| compound | symmetry | system | theory | remark | result |
|---|---|---|---|---|---|
| K2NaBiF6 | P4/mmm | at 1.5 GPa | HSE06@PBE | - | calculated bandgap 4.44 eV |
| TiV2NbO8 | Pm | +3% uniaxial strain along [001], other dimensions held | DFT-PBEsol | doubtful: a control may not isolate what it is meant to, or may not be quite as described | mean NN distance 1.851 Å; shortest center-to-vertex distance in the Nb coordination polyhedron 1.841 Å; longest center-to-vertex distance in the Nb coordination polyhedron 1.993 Å |
| VSn3S8 | - | sheet | rSCAN | doubtful: a missing or small moment may come from starting with too little spin, or none | E$_{vac}$ − E$_{F}$ 6.24 eV |
| HfTiO$_{4}$ (hafnium titanate) | P2$_{1}$/c | sheared by +2.25% between the [001] and [010] axes | WC | - | hole conductivity effective mass (directional harmonic mean) 2.548 m_e; strain-induced change in total energy 3.354 meV atom⁻¹; shear stress 4.186 GPa |